Simulation summary

With r²SCAN+rVV10, we obtain for an O dangling bond with a single Al back neighbor near the interface of an amorphous Al2O3 film on monolayer MoS2 (0.9 Å into the amorphous Al2O3 from interface 2, total charge 0, reaction: O-H → bare O + H on a nearby anion) (remark: one path at one site in one model; a route with other bond changes is lower; only H's modes are counted; not checked against measurements) a zero-point correction to the forward barrier (with hydrogen) of -0.133 eV, a zero-point correction to the forward barrier (with deuterium) of -0.094 eV, a zero-point correction to the reverse barrier (with hydrogen) of -0.031 eV, a zero-point correction to the reverse barrier (with deuterium) of -0.022 eV, a zero-point correction to the reaction energy (with hydrogen) of -0.102 eV and a zero-point correction to the reaction energy (with deuterium) of -0.072 eV.

Calculations on an N vacancy near the interface of pseudomorphic Al0.25Ga0.75N on GaN(0001) (3.5 Å into the Al0.25Ga0.75N from interface 1, the Ga face, (0001), of GaN against Al0.25Ga0.75N, total charge +2, reaction: H in the N vacancy → the vacancy + H on a nearby anion) with r2SCAN (remark: one path at one site in one model; only H's modes are counted; not checked against measurements) yield a zero-point correction to the forward barrier (with hydrogen) of 0.004 eV, a zero-point correction to the forward barrier (with deuterium) of 0.003 eV, a zero-point correction to the reverse barrier (with hydrogen) of -0.163 eV, a zero-point correction to the reverse barrier (with deuterium) of -0.115 eV, a zero-point correction to the reaction energy (with hydrogen) of 0.167 eV and a zero-point correction to the reaction energy (with deuterium) of 0.118 eV.

Calculations on an O vacancy near the interface of SiO2 on Si0.5Ge0.5(001) strained to Si (5.7 Å into the amorphous SiO2 from interface 1, total charge 0, reaction: Si-Si + HF → Si-F + H-Si) with r2SCAN (remark: one path at one site in one model; the reactants have a lower arrangement; only H's modes are counted; not checked against measurements) yield a zero-point correction to the forward barrier (with hydrogen) of -0.155 eV, a zero-point correction to the forward barrier (with deuterium) of -0.109 eV, a zero-point correction to the reverse barrier (with hydrogen) of -0.110 eV, a zero-point correction to the reverse barrier (with deuterium) of -0.078 eV, a zero-point correction to the reaction energy (with hydrogen) of -0.045 eV and a zero-point correction to the reaction energy (with deuterium) of -0.032 eV.

With r2SCAN, we obtain for a Ga dangling bond (backed by three N) near the interface of SiO2 on the polar faces of Al0.25Ga0.75N (0.6 Å into the Al0.25Ga0.75N from interface 1, the metal face, (0001), of Al0.25Ga0.75N against SiO2, total charge 0, reaction: among the atoms of Ga• + NH3, a step that breaks Ga-N and N-H and forms Al-N and Ga-H) (remark: one path at one site in one model; a more direct path may be much lower; an end point may not be fully relaxed; the top is that of another move than the named bonds'; more than one step, with one saddle converged; the path dips below its end; only H's modes are counted, with one too many at the saddle; not checked against measurements) a zero-point correction to the forward barrier (with hydrogen) of -0.014 eV, a zero-point correction to the forward barrier (with deuterium) of -0.010 eV, a zero-point correction to the reverse barrier (with hydrogen) of 0.127 eV, a zero-point correction to the reverse barrier (with deuterium) of 0.090 eV, a zero-point correction to the reaction energy (with hydrogen) of -0.141 eV and a zero-point correction to the reaction energy (with deuterium) of -0.100 eV.

Calculations on an ordinary near-interface As–As bond in Al2O3/GaAs(001) (As-terminated substrate) (1.0 Å into the GaAs from interface 1, the upper As-terminated (001) face of GaAs against Al2O3, total charge 0, reaction: among the atoms of As-As + HF, a step that breaks As-H and forms As-H) with r2SCAN (remark: one path at one site in one model; a more direct path may be much lower; only H's modes are counted; not checked against measurements) yield a zero-point correction to the forward barrier (with hydrogen) of 0.003 eV, a zero-point correction to the forward barrier (with deuterium) of 0.002 eV, a zero-point correction to the reverse barrier (with hydrogen) of 0.022 eV, a zero-point correction to the reverse barrier (with deuterium) of 0.015 eV, a zero-point correction to the reaction energy (with hydrogen) of -0.019 eV and a zero-point correction to the reaction energy (with deuterium) of -0.013 eV.

With r2SCAN, we obtain for an O vacancy near the interface of Al-doped HfO2/SiO2 on Si(001) (0.8 Å into the amorphous SiO2 from interface 2, the first interface of SiO2 with HfO2, total charge 0, reaction: Si-Si + HF → Si-F + H-Si) (remark: one path at one site in one model; may include a change elsewhere in the stack; only H's modes are counted, with one too many at the saddle; not checked against measurements) a zero-point correction to the forward barrier (with hydrogen) of -0.036 eV, a zero-point correction to the forward barrier (with deuterium) of -0.026 eV, a zero-point correction to the reverse barrier (with hydrogen) of 0.008 eV, a zero-point correction to the reverse barrier (with deuterium) of 0.005 eV, a zero-point correction to the reaction energy (with hydrogen) of -0.044 eV and a zero-point correction to the reaction energy (with deuterium) of -0.031 eV.

With r2SCAN, we obtain for an O vacancy in the near-interface region of crystalline monoclinic HfO2(001) on amorphous SiO2 (0.8 Å into the monoclinic HfO2 from interface 2, total charge +2, reaction: H in the O vacancy + H on a nearby anion → the vacancy + H2) (remark: one path at one site in one model; only H's modes are counted; not checked against measurements) a zero-point correction to the forward barrier (with hydrogen) of -0.103 eV, a zero-point correction to the forward barrier (with deuterium) of -0.073 eV, a zero-point correction to the reverse barrier (with hydrogen) of -0.029 eV, a zero-point correction to the reverse barrier (with deuterium) of -0.020 eV, a zero-point correction to the reaction energy (with hydrogen) of -0.074 eV and a zero-point correction to the reaction energy (with deuterium) of -0.053 eV.